Computed values

r2SCAN gives MgCoZn12 [C2/m] an elastic constant (C44) of 58.9 GPa, an elastic constant (C55) of 43.1 GPa, an elastic constant (C66) of 56.9 GPa, an elastic constant (C15) of 8.0 GPa, an elastic constant (C25) of -4.0 GPa and an elastic constant (C35) of 27.9 GPa.

r2SCAN+rVV10 predicts that rubidium tin bromide (RbSn$_{2}$Br$_{5}$) [#140] has an elastic constant (C11) of 29.6 GPa, an elastic constant (C12) of 13.7 GPa, an elastic constant (C13) of 9.0 GPa, an elastic constant (C33) of 22.4 GPa, an elastic constant (C44) of 10.6 GPa and an elastic constant (C66) of 15.3 GPa.

r2SCAN gives calcium phosphide (CaP$_{3}$) [#12] an elastic constant (C44) of 35.1 GPa, an elastic constant (C55) of 31.5 GPa, an elastic constant (C66) of 21.1 GPa, an elastic constant (C15) of -13.1 GPa, an elastic constant (C25) of -2.3 GPa and an elastic constant (C35) of 3.8 GPa.

r2SCAN predicts that barium niobium oxide (Ba$_{4}$Nb$_{2}$O$_{9}$) [#176] has an elastic constant (C11) of 140 GPa, an elastic constant (C12) of 68.8 GPa, an elastic constant (C13) of 55.9 GPa, an elastic constant (C33) of 103 GPa and an elastic constant (C44) of 32.8 GPa.

r2SCAN gives TiRhIrSn [I-4m2] an elastic constant (C11) of 303 GPa, an elastic constant (C12) of 187 GPa, an elastic constant (C13) of 159 GPa, an elastic constant (C33) of 366 GPa, an elastic constant (C44) of 86.6 GPa and an elastic constant (C66) of 160 GPa.

r2SCAN gives Zr5Mn [Cmmm] an elastic constant (C44) of 47.7 GPa, an elastic constant (C55) of 30.8 GPa and an elastic constant (C66) of 42.8 GPa.

r2SCAN gives cobalt rhodium arsenide (CoRhAs$_{2}$) [#11] an elastic constant (C46) of -10.0 GPa.

r2SCAN predicts that NaCaB5O9 [P21/c] has an elastic constant (C11) of 191 GPa, an elastic constant (C12) of 36.6 GPa, an elastic constant (C13) of 31.2 GPa, an elastic constant (C22) of 107 GPa, an elastic constant (C23) of 38.4 GPa and an elastic constant (C33) of 67.0 GPa.